| crystal | symmetry | system | functional | shift of the outer Si atoms toward the vacuum, relative to the slab midplane [Å] |
|---|---|---|---|---|
| CsCl-type CoSi | Pm-3m, no. 221 | (100) face, terminated by half a layer of Si over Co | DFT (r2SCAN) | -0.25 |